Calculated properties

| Crystal | Case | Functional | Remark | Core-level O 1s binding energy (from the vacuum level of the adsorbate-free surface, calibrated to one measured line) [eV] | Core-level O 1s binding-energy shift (relative to the substrate's own line) [eV] |
|---|---|---|---|---|---|
| low-cristobalite SiO2 (101) facet terminated by single silanols at 4.9/nm² | surface O atom (bonded to Si, and to Mn of the adsorbate; 0.2 Å below the adsorbate-free surface's top heavy atom) beside the adsorbed product of the step O-H* + Mn(MeCp)(CO)3 → O-Mn(CO)3* + MeCpH, at a coverage of 0.61/nm² | PBEsol ΔSCF on r2SCAN+rVV10 geometries | its lab check passed, but had no case like this; the product may have lower forms | 536.42 | -1.52 |
| clean monoclinic HfO2(001) slab | surface O atom (bonded to 2 Hf, and to Si of the adsorbate; 0.1 Å above the adsorbate-free surface's top heavy atom) beside reacted SiMe3(NHSiMe3) (split into C3H10NSi (on Hf) and C3H9Si (on O)), at a coverage of 0.95/nm² | HSE06 ΔSCF on r2SCAN+rVV10 geometries | its lab check passed, but had no case like this; the surface is metastable, as it has a lower form; other products may be lower | 536.90 | 0.86 |